[DFT-LDA] CuCd2GaTe4 (space group I-4) (remark: without LO-TO splitting): highest zone-center phonon frequency = 210 cm⁻¹
[r2SCAN meta-GGA] La2Rh3Ge (space group R-3m, rhombohedral): volume = 19.0 Å³ per atom